TaNbC₂ (space group P6₃/mmc), spin-orbit: if heavy by the Boltzmann equation for a metal (r2SCAN, scaled by Ziman's formula, with PBEsol's spin-orbit correction) -> phonon contribution to the resistivity at 77 K from Ziman's formula with the r2SCAN functional and any spin-orbit coupling (SOC) correction 4.15 μΩ·cm